Calculated properties

EAM (force field) predicts that PdPt$_{6}$Fe (space group Pmm2) has a volume of 14.6 Å^3/atom.
r2SCAN+D3(BJ) gives Po$_{3}$AsP (space group P2/c) (+0.75% biaxial strain in the (100) plane) a volume of 29.8 Å^3/atom.